{"compound": "zinc-blende GaAs", "space_group": "F-43m", "system": "Ga on As's site, charge +1, spin 3/2, about Td symmetry, nucleus: As with 4 Ga at 2.45 to 2.46 Å, 6.94 Å from the atom with the most spin, mean of 12 alike", "method": "DD-PBE0 on HSE06 geometries", "remark": "the ground state is unsure", "⁷⁵As NQCC [MHz]": -1.54, "∫(ρ↑ − ρ↓) dV over the atom's Voronoi cell [electrons]": 0.004}